Computed values

Formula & System & Method & Remark & Harmonic wavenumber [cm-1] & Harmonic wavenumber with D in place of H [cm-1] \\
\hline
SiO2(101) (α-cristobalite, 4.9 single silanols/nm²) & band of the Ge-O stretch of OH bonded to Ge (mixed with the motion of the slab's own bonds; the lower in wavenumber of 2 such; one mode per cell) at the reacting site after the step Ge-O-H* + Hf(NMe2)4 → Ge-O-Hf(NMe2)3* + HNMe2 (earlier: GeCl4 binds at O-H and loses Cl as HCl, then H2O replaces the grafted group's Cl with OH, releasing HCl (three times)), 1.6 nm² per periodic cell & r2SCAN+rVV10 & such values missed their lab check in r2SCAN+rVV10; the product may have lower forms; less sure, as it couples to atoms that were held & 710 & 702 \\